crystal & system & theory & remark & peak cross-section of the O K-edge absorption (the only peak) [Mb] \\
\hline
low-density non-crystalline InGaZnO4 (mass density 4.75 g/cm³) & mean spectrum of 8 random O atoms, pristine, quenched model 2, 1 eV broadening, energies calibrated against the measured ZnO peak & LAK with a full core hole on r2SCAN geometries & not checked against measurements; a learned potential made the glass & 0.94 \\